Computed values

Within G0W0@ωB97X-D3(BJ)//ωB97X-D3(BJ), gaseous Rh(EtCp)(C2H4) (name: (ethylcyclopentadienyl)(ethylene)rhodium) (remark: not checked against measurements) is found to have a binding energy of occupied level 19 counted down from the HOMO, degenerate levels counted once of 22.5 eV, a binding energy of occupied level 20 counted down from the HOMO, degenerate levels counted once of 23.3 eV, a binding energy of occupied level 21 counted down from the HOMO, degenerate levels counted once of 24.7 eV and a binding energy of occupied level 22 counted down from the HOMO, degenerate levels counted once of 27.0 eV.
A gallium vacancy adjacent to an arsenic-on-gallium antisite defect in AsGa (charge -2, spin 1/2, about Cs symmetry, nucleus: As with 3 Ga at 2.43 to 2.44 Å, 7.84 Å from the atom with the most spin) was studied in PBEsol on HSE06 geometries, where its spin-up minus spin-down electron count in the atom's Voronoi cell equals 0.022 electrons.
A surface Hf atom (bonded to 7 O, and to F of the adsorbate; 3.7 Å below the adsorbate-free surface's top heavy atom) beside intact adsorbed ClF3 on amorphous HfO2 with 6.7 F atoms/nm² (adsorbed at an areal density of 0.84/nm²) was studied in r2SCAN on r2SCAN+rVV10 geometries (remark: one small patch, and a learned potential made the glass; the surface is metastable, as it has a lower form; partly dissociated, with a bond stretched by over 18%; at best metastable, as a reacted form is lower), where its Hf Bader charge (ground state) equals 2.69 e and its Bader charge of Hf with the core hole (hole charge included) equals 2.83 e.
the reaction SiH(CH3)3* → SiH(CH3)2* + CH3* on Ru(0001) precovered with 5.9 CH3 per nm² (1.02 nm² cell) was studied in optB88-vdW//rev-vdW-DF2 (remark: the same calculation in rev-vdW-DF2 missed its lab check on clean surfaces' barriers; only an estimate, as no saddle converged; the clean surface's value is doubtful), where its transition-state energy relative to that on the clean surface, both referenced to the gas phase equals -0.53 eV.
the gas-phase protolysis W(CH3)5(OH) + H2O → W(CH3)4(OH)2 + CH4 was studied in ωB97M-V//ωB97X-D3(BJ), where its Eckart tunnelling correction κ for the highest-energy TS at 100 °C equals 3.1, its Eckart tunnelling correction κ for the highest-energy TS at 200 °C equals 1.9, its Eckart tunnelling correction κ for the highest-energy TS at 300 °C equals 1.6 and its Eckart tunnelling correction κ for the highest-energy TS at 400 °C equals 1.4.
Within HSE06, the carbon interstitial in monoclinic O2Zr [P21/c] (M_tot = 1 μ_B at q = -3, M_tot = 0 μ_B at q = -4, metastable state at q = -3) (remark: one charge is never the lowest (negative U); the same atoms are lower as another defect; the host also self-traps holes; such barriers missed their lab check, and real ones can be far lower) is found to have a Marcus hole-capture barrier, q = -4 of 0.86 eV.
A C atom (in C6H16NSi; bonded to 3 H and C; one of 4 alike) of reacted SiH3(NiPr2) (split into C6H16NSi (on Cu) and H (on Cu)) on pristine copper (100) substrate (adsorbed at an areal density of 0.99/nm²) was studied in RPBE ΔSCF on r2SCAN+rVV10 geometries (remark: not checked against measurements; other products may be lower; the hole is probably overscreened in this small cell; a charge-transfer final state, so the main line may lie higher), where its E_B(C 1s) + Φ(adsorbate-free surface) − E_B(C 1s, C bonded to 3 H and C in SiH3(NiPr2) gas) equals -0.79 eV.
A phosphorus dopant on a nitrogen site adjacent to an iron dopant on a gallium site in GaN (charge state +1, S = 2, approximately C_3v symmetry) was studied in r2SCAN on HSE06 geometries (remark: may be spin-contaminated), where its integrated spin density summed over all Fe sites equals 3.39 electrons, its integrated spin density summed over all Ga sites equals 0.14 electrons, its integrated spin density summed over all N sites equals 0.59 electrons and its integrated spin density summed over all P sites equals -0.12 electrons.
Within HSE06, a lead dopant on a titanium site in rhombohedral BaO3Ti [R3m] (remark: spin-orbit coupling matters here, and is left out; the host's gap is unsure) is found to have a (0/2-) charge transition level above the VBM of 2.86 eV and a (0/2-) charge transition level below the CBM of 1.30 eV.
Within PBEsol, a 3-atom Ti cluster on monolayer MoSe2 (lowest form found, unreacted with the surface) (remark: the same calculation in r2SCAN+rVV10 missed its lab check; rests on an intact structure that is metastable against reacting with the surface; a cluster changed between flat and heaped in this method) is found to have an average adatom–adatom binding energy per atom of the cluster, isolated-adatom reference (positive = attractive) of 1.49 eV, a ΔE for detaching one adatom to infinite separation on the surface of 3.12 eV, an E/atom above the bulk metal of 1.83 eV and a per-atom atomization energy of the supported cluster, to free atoms and the bare surface of 4.00 eV.
Within HSE06, an As vacancy near the interface of Al2O3 on In0.5Ga0.5As(110) (9.1 Å into the In0.5Ga0.5As from interface 2, the lower (110) face of In0.5Ga0.5As against Al2O3, at a site bonded to 2 Ga + 2 In, Fermi level at the VBM of In0.5Ga0.5As, against grey As) (remark: one site in one model; the defect moves or rebonds away from this site; not checked against measurements) is found to have a formation energy of the defect with charge q = -3 of 5.79 eV.
An In atom (bonded to 6 O at 2.11 to 2.56 Å) in In-Ga-Zn oxide (amorphous, 3:2:1 metal atomic ratio) (pristine, quenched model 3) was studied in HSE06 on r2SCAN geometries (remark: such values missed their lab check, which had only other elements; a learned potential made the glass), where its indium-115 quadrupolar coupling C_Q equals 101 MHz.